Simulation summary

[r2SCAN-D4/SMD//B3LYP-D4 with no outer waters] aqueous conversion of [Ce(C2H6O7P2)(OH)(H2O)5]⁺ (dodecahedral, singlet, ligand bound by 2 phosphoryl O, protonated at alcohol O and phosphoryl O ×2) to [Ce(C2H5O7P2)(H2O)7]⁺ (tricapped trigonal prismatic, singlet, ligand bound by 2 phosphoryl O, protonated at alcohol O and phosphoryl O), balanced by liquid water; ligand, in any protonation state: 1-hydroxyethane-1,1-diphosphonate (remark: not checked against measurements): standard Gibbs energy change at 25 °C = 9.7 kJ/mol
[HISS] V_O near the Al2SiO5/GaN(0001) interface, interface 1: amorphous Al2SiO5 on the (0001) Ga-terminated face of GaN, site 0.8 Å into the Al2SiO5, bonded to 2 Al + 1 Ga (remark: one site in one model; the same calculation in HSE06 missed its lab check): transition level above valence band of GaN (+1/0) = 3.28 eV
[LAK on r2SCAN geometries] amorphous In-Ga-Zn oxide (In:Ga:Zn = 1:4:1), O atom (bonded to 2 In and 1 Ga at 1.84 to 2.10 Å), defect-free, quenched sample 3 (remark: such values missed their lab check; a learned potential made the glass): quadrupole coupling C_Q of ¹⁷O = 4.58 MHz
[RPBE] a single Sb adatom at a close-packed step of Al(100) (remark: not checked against measurements): adsorption energy at the step's foot, from the free atom (negative if bound) = -3.036 eV
[DD-r2SCAN] zinc-blende gallium monoarsenide (space group F-43m, cubic), Si-vacancy pair (Si_{As}–V_{Ga}), overall spin moment 0 μB when the defect charge is 0, 1 μB when it is -1 (remark: it has rearranged away from the named sites; the same atoms are lower as another defect; one charge is never the lowest (negative U); such values missed their lab check): relaxation energy (charge -1, from the geometry of charge 0) = 0.71 eV
[ωB97M-V/SMD//B3LYP-D4] intermediate in the aqueous cleavage of the Si-N bond of Si(OH)3-NH2 (a cluster model of silicon nitride) by HF2⁻, 4 further explicit waters, etchant at 1 mol/L, associative path; at this point: adduct: Si-N Wiberg bond order (bond to the leaving group) = 0.41, intrinsic atomic orbital charge on the central Si = 1.90 e, intrinsic atomic orbital charge on the leaving N = -0.77 e, Si-F Wiberg bond order (new bond) = 0.48
[HSE] MgO (space group Fm-3m), vacancy of Mg, net spin 2 μB at charge 0 and 1 μB at charge -1: transition level above valence band (0/-1) = 0.76 eV, transition level below conduction band (0/-1) = 5.78 eV
[rev-vdW-DF2] Zn(C2H5)2 on C2H5-precovered Ir(111) (4.8 C2H5/nm²), 1.03 nm² surface supercell (remark: this method missed its lab check on clean surfaces; it may split as it lands; an adsorbed state may be short-lived): change in adsorption energy from the clean surface (positive if weaker) = 1.25 eV
[r²SCAN] β-gallium sesquioxide (space group C2/m, monoclinic), Ga-site Au (Au_{Ga}), Ga site, CN = 6 (O), d_avg = 2.00 Å, M = 1 μB (q = -1), 0 μB (q = -2) (remark: it has rearranged away from the named sites; one vibration describes it poorly; such values missed their lab check): Huang Rhys factor (charge -1, from the geometry of charge -2) = 100, effective phonon energy (charge -1, along the -1/-2 configuration coordinate) = 12 meV, effective phonon energy (charge -2, along the -1/-2 configuration coordinate) = 13 meV
[PBEsol ΔSCF on r2SCAN+rVV10 geometries] pristine W(110), Cl atom (in Cl4Ta; bonded to Ta) of reacted TaCl5 (split into Cl4Ta (on W) and Cl (on W)), adsorbed at a surface density of 0.88 × 10¹⁴ per cm² (remark: not checked against measurements; other products may be lower): core-level Cl 2p3/2 binding-energy shift (relative to Cl bonded to Ta in gaseous TaCl5, a mean over 5 such atoms, after adding the adsorbate-free surface's work function) = -2.56 eV
[HSE] zinc-blende AlAs (space group F-43m), Sn on Al's site, in its lowest form at each charge (remark: not checked against measurements): relaxation volume (charge +1, Fermi level at the valence band top) = 9.6 Å³, relaxation volume (charge +1, Fermi level at the conduction band bottom) = 6.1 Å³, slope of the formation energy with tensile biaxial strain in the (001) plane (charge +1, Fermi level at the valence band top) = -47 meV/%, slope of the formation energy with tensile strain under uniaxial stress along [110] (charge +1, Fermi level at the valence band top) = -23 meV/%
[HISS] rutile TiO2 (space group P42/mnm), Tc on Ti's site, net spin 0 μB at charge +3 and 1 μB at charge +2 (remark: depends on the cell's size): mass-weighted displacement ΔQ between the charge states (+3/+2) = 1.48 amu^½ Å, largest displacement of an atom between the charge states (+3/+2) = 0.10 Å
[r2SCAN ΔSCF] In-Ga-O in the amorphous phase (In:Ga at. ratio 1:2), Ga atom (neighbours O at 1.81, 1.87, 1.92, 2.08 and 2.08 Å; nearest metal In at 3.06 Å; 2.73 Å from the defect) at interstitial H (charge +1; as a hydroxyl; nearest metals In at 2.5 Å, In at 2.5 Å, In at 2.7 Å, Ga at 2.7 Å and Ga at 2.7 Å) (remark: not checked against measurements; a learned potential made the glass; without the cell's charged background, about 0.2 eV higher per unit of positive charge): core-level Ga 2p binding-energy shift (relative to its element's mean in the defect-free film) = 0.10 eV
[LAK ΔSCF on r2SCAN geometries] a-In–Ga–Zn–O with cation ratio In:Ga:Zn = 3:2:1, Ga atom (neighbours O at 1.83, 1.88 and 1.89 Å; H at 1.64 Å; nearest metal In at 3.08 Å; 1.64 Å from the defect) at an O vacancy holding two H (charge +2; as one H on metal and a hydroxyl; the missing O was bonded to 2 In and 2 Ga; nearest metals Ga at 1.7 Å, In at 2.3 Å, In at 2.4 Å, Ga at 2.6 Å and In at 3.5 Å) (remark: not checked against measurements; a learned potential made the glass; without the cell's charged background, about 0.2 eV higher per unit of positive charge): core-level Ga 2p binding-energy shift (relative to its element's mean in the defect-free film) = 0.30 eV
[r²SCAN] titanium disilicide (space group Cmcm, orthorhombic), Si-site Y (Y_{Si}), most favorable crystallographically distinct site, rich conditions limited only by the pure elements or spontaneous vacancies, no other intermetallics or compounds included (remark: not checked against measurements): solution energy (Ti-rich, Y from bulk Y) = 1.51 eV, solution energy (Si-rich, Y from bulk Y) = 2.22 eV
[r2SCAN+rVV10] a shorted capacitor of tetragonal (P4mm) PbZr0.5Ti0.5O3 (001) between Ni(001) electrodes, 17 cation planes thick, ending in PbO, ordered alloy, fcc Ni strained to fit the film, single domain (remark: this method missed its lab check; an interface reacted; includes any change in the interface's bonding): change in the electron barrier on polarization switching (pointing away from the electrode minus toward it) = 0.07 eV, effective screening length = 0.004 Å
[GGA-PBEsol] layered hexagonal AlN co-doped with 8.33 cat% Ca and 8.33 cat% Ti, held flat, lattice-matched in plane to wurtzite (0001), biaxially strained by +3%, one SQS supercell (Al40Ca4Ti4N48) (remark: not checked against measurements): lattice constant a = 3.283 Å, lattice constant c = 4.327 Å
[r2SCAN+rVV10] an α-In2Se3-type monolayer of Ga2S2Se (S-Ga-Se-Ga-S from the bottom), relaxed from a polar start, fourfold metal below and sixfold above (remark: not checked against measurements): thickness between its outer atomic planes = 6.10 Å, height of the middle anion above the metals' mean = 0.338 Å, out-of-plane 2D polarization (positive upward) = -12.81 pC/m, electrostatic potential step (vacuum above minus below) = -1.446 V
[r²SCAN] P substituting for Si at the coincidence interface of tetragonal MoSi2(110) with O-terminated α-quartz SiO2(0001), substituting on the most compressed Si site, one solute atom per 1.59 nm², matched at 9:7 surface cells, rotated by 19°, SiO2 strained by 4.4% and 4% (remark: not checked against measurements; an idealized interface, with no sites tried inside the SiO2; the partner has distorted): segregation energy from a substitutional site in bulk MoSi2 (negative if bound) = 1.12 eV
[ωB97M-V/SMD//B3LYP-D4] third transition state in the aqueous cleavage of the Si-O bond of SiF3-OHf(OH)3 (a cluster model of a silicate of Hf) by HF with H3O⁺, 3 further explicit waters, etchant at 1 mol/L, its parts already together, associative path; at this point: Si-O forms: Si-O Wiberg bond order (bond to the leaving group) = 0.59, intrinsic atomic orbital charge on the central Si = 2.05 e, intrinsic atomic orbital charge on the leaving O = -0.83 e, Si-O Wiberg bond order (forming bond) = 0.06
[r2SCAN on r2SCAN+rVV10 geometries] dried amorphous SiO2, with strained, exposed Si and 1.4 free OH per nm², surface Si atom (bonded to 4 O, and to N of the adsorbate; 1.4 Å below the adsorbate-free surface's top heavy atom) beside intact adsorbed Zr(NEtMe)4, coverage 0.69 per nm² (remark: one small patch, and a learned potential made the glass; the surface is metastable, as it has a lower form; at best metastable, as a reacted form is lower): Bader charge of Si (ground state) = 3.20 e, Bader charge of Si (with the core hole, counting its charge) = 3.23 e
[finite-field PBEsol] OH-terminated 4H-SiC(0001) (one OH per surface Si atom), those unreacted O-H bonds that were held in place (9 per cell) around the step O-H* + SiMe3(NMe2) → O-SiMe3* + HNMe2, 1.0 nm² supercell (remark: not checked against measurements; an idealized termination; each bond is taken as a local mode): summed infrared intensity of their stretches (before the step, field normal to the surface) = 62 km/mol
[r2SCAN molecular dynamics] As2GaIn, Ga primary knock-on atom (PKA), single 24.8 eV PKA trajectory in CuAu-ordered zinc blende, 144-atom cell, T = 0 K, struck atom bonded to 4 As, kick [-0.41 -1 -0.02] at 41° from the nearest bond, line passing 1.3 Å from the As atom 4.7 Å ahead: kinetic energy of the struck atom (at 58.98 fs) = 1.44 eV, kinetic energy of the struck atom (at 88.17 fs) = 1.25 eV, kinetic energy of the struck atom (at 131.69 fs) = 0.02 eV, kinetic energy of the struck atom (at 199.23 fs) = 0.23 eV, kinetic energy of the struck atom (at 292.18 fs) = 0.35 eV, kinetic energy of the struck atom (at 438.83 fs) = 0.35 eV
[PBEsol on HSE06 geometries] diamond cubic Si (space group Fd-3m), In on Si's site next to interstitial Co, charge 0, spin 1, about C3v symmetry, nucleus: Si with 4 Si at 2.35 to 2.36 Å, 4.52 Å from the atom with the most spin, mean of 3 alike (remark: the isotropic part lacks core polarization): isotropic ²⁹Si hyperfine coupling a = -3.60 MHz, axial ²⁹Si hyperfine coupling b (A∥ = a + 2b) = -0.60 MHz